DFT results

alpha-quartz SiO2 [P3221], H_i–Ge_Si pair, charge -1 by r2SCAN meta-GGA (remark: such values missed their lab check) -> initial-state O 1s core-level binding energy shift relative to the pristine crystal for an atom 4.2 Å from the defect center -0.69 eV, initial-state O 1s core-level binding energy shift relative to the pristine crystal for an atom 4.3 Å from the defect center -0.85 eV
atomic Al adsorbed on Al-terminated RuAl(100) by RPBE//rev-vdW-DF2 (remark: the same calculation in rev-vdW-DF2 missed its lab check) -> formation energy relative to Al(s) 0.73 eV
beta-Si3N4 [P63/m], Cr_Si center, charge 0, spin 1, about Cs symmetry, nucleus: Si with 4 N at 1.73 to 1.74 Å, 2.98 Å from the atom with the most spin by HSE06 hybrid DFT (remark: the isotropic part lacks core polarization) -> ²⁹Si isotropic hyperfine coupling constant -10.2 MHz, A_dip(²⁹Si) (A∥ = A_iso + 2A_dip) -1.00 MHz
low-density amorphous InGaZnO4 (4.75 g/cm³), Zn atom (bonded to 4 O; 2.68 Å from the defect) at an O vacancy holding two H (charge +2; as one H on metal and a hydroxyl; the missing O was bonded to 2 In and 1 Zn; nearest metals In at 2.0 Å, Zn at 2.5 Å, Zn at 2.8 Å, Zn at 3.7 Å and Ga at 4.0 Å) by HSE06 on r2SCAN geometries (remark: such values missed their lab check; a learned potential made the glass; includes a lasting rearrangement of the glass) -> C_Q (e²qQ/h) of ⁶⁷Zn 28.0 MHz
bare (110) face of molybdenum, reaction Mo(CO)6 → Mo(CO)5* + CO* at a full inhibitor layer of 1-octanethiol (bound by OctSH → C8H17S* + ½ H2; 5.9 per nm²), 1.54 nm² cell by rev-vdW-DF2//r2SCAN+rVV10 (remark: not checked against measurements; the inhibitors move aside, over an unknown barrier; the top may be a constrained point on the way into the layer) -> ETS relative to the separated reactants 6.40 eV, change in transition-state energy on inhibition, inhibited minus uninhibited, most favourable site on each surface 11.02 eV
amorphous In-Ga-Zn-O (In:Ga:Zn = 1:1:2), 11 O atoms (those within 4 Å of the defect) at an O vacancy (charge +2; the missing O was bonded to 1 Ga and 2 Zn; nearest metals Zn at 1.9 Å, Zn at 2.1 Å, Ga at 2.6 Å, Ga at 3.1 Å and Zn at 3.2 Å) by r2SCAN meta-GGA (remark: not checked against measurements; a learned potential made the glass; without the cell's charged background, about 0.2 eV higher per unit of positive charge) -> average initial-state O 1s BE shift vs. the same atoms in the defect-free cell 0.28 eV
amorphous In-Ga-Zn-O (In:Ga:Zn = 1:3:6), O atom (bonded to 1 Ga and 2 Zn; 3.12 Å from the defect) at an O vacancy (charge 0; the missing O was bonded to 2 Ga and 2 Zn; nearest metals Ga at 1.4 Å, Ga at 1.6 Å, Zn at 2.1 Å, Zn at 2.5 Å and Zn at 3.3 Å) by r2SCAN meta-GGA (remark: not checked against measurements; a learned potential made the glass; with the core hole its sign may differ) -> O 1s binding energy shift in the initial-state approximation, relative to the O mean in the pristine film -0.39 eV, initial-state O 1s core-level binding energy shift relative to the same atom in the defect-free structure 0.08 eV
cubic Cu [Fm-3m], free-standing (111) slab, 3.92 nm thick,, 19 atomic layers, 300 K, current along [1-21] by RPBE on rescaled r2SCAN geometries (remark: not checked against measurements) -> G_ball/W 53.5 G₀/nm, ballistic conductance per unit cross-sectional area 1.03 ×10¹⁵ S/m², area-normalized ballistic conductance relative to bulk 0.959, σ/σ_bulk in the constant relaxation time approximation with τ = τ_bulk 0.936
RuCp2 adsorbed on Ru(0001), with a quarter layer of O in hcp hollows (2×2), coverage 0.99 per nm², intact by r2SCAN+rVV10 (remark: not checked against measurements) -> adsorption energy (negative if bound) -1.08 eV
W(110) (clean surface), ordered monolayer of the carboxylic acid C12H24O2 (R-COOH → RCOO* + ½ H2, R = undecyl) by r2SCAN+rVV10 on rev-vdW-DF2 geometries (remark: not checked against measurements; a small difference, which magnifies errors; at one density or more, a carboxylate has bent over, and binds through its carbon too) -> reaction energy ΔEr per molecule inserted into the monolayer (from 3.54 to 4.04 molecules/nm², negative if downhill) -1.7 eV
an isolated pair of neutral Li and Fe atoms, lowest electronic state found, relative to the separate atoms by scalar-relativistic ωB97M-V (remark: not checked against measurements) -> potential energy of interaction with the atoms 1.3 Å apart 3.884 eV, potential energy of interaction with the atoms 1.4 Å apart 2.566 eV, potential energy of interaction with the atoms 1.5 Å apart 1.624 eV, potential energy of interaction with the atoms 1.6 Å apart 0.926 eV, potential energy of interaction with the atoms 1.8 Å apart 0.016 eV, potential energy of interaction with the atoms 2 Å apart -0.455 eV
single Sr atom on free-standing monolayer 1H-MoS2 with a single Mo vacancy by HSE06+rVV10 on r2SCAN+rVV10 geometries (remark: not checked against measurements; leaving the opening costs more) -> out-of-plane migration barrier through the layer from the landing site 0.88 eV